Rb3NaMg4F12 in No. 229, +2.25% biaxial strain in the (111) plane, other dimensions held; PBE; average electron effective mass: 0.50 m₀
Al2SbAs in P-4m2; LDA; average electron effective mass: 0.14 m₀
Y2HfTiO7 in No. 8, +0.5% biaxial strain in the (100) plane; PBEsol (remark: doubtful: the k-points may have missed a band edge, or a crossing of bands); average electron effective mass: 4.06 m₀
spinel CdSc2S4; optB88-vdW; average electron effective mass: 0.25 m₀
Mg2ZnO3 in No. 164; r2SCAN; average electron effective mass: 0.34 m₀
Ba2LaNbO6 in C2/m; r2SCAN; average electron effective mass: 0.81 m₀
In2O3 in C2/m, +2% biaxial strain in the (100) plane; r2SCAN; average electron effective mass: 0.18 m₀ [observed: unstrained In2O3 (cubic, Ia-3): electron mass 0.3 m_e]
arsenic(III) iodide in No. 148, at 1 GPa; PBEsol+D3; average electron effective mass: 0.44 m₀
YSnSbS4, isolated sheet, on the lattice of ScSnSbS4; GLLB-SC (remark: doubtful); average electron effective mass: 0.99 m₀
La4LuSc3O12 in No. 2; PBEsol; average electron effective mass: 1.35 m₀
SnAsBr in No. 156; r2SCAN+rVV10; average electron effective mass: 0.38 m₀
HfZrTi2O8 in No. 3; PBEsol; average electron effective mass: 2.21 m₀
Cs2Tl2I3Cl3 in No. 160, -0.5% biaxial strain in the (0001) plane; PBEsol; average electron effective mass: 0.22 m₀
Ba3BAsO3 in No. 194; PBE; average electron effective mass: 0.89 m₀
lanthanum lutetium oxide in No. 156; r2SCAN; average electron effective mass: 1.13 m₀
barium hydride iodide in No. 129, +2.25% shear strain between [100] and [001]; r2SCAN; average electron effective mass: 0.46 m₀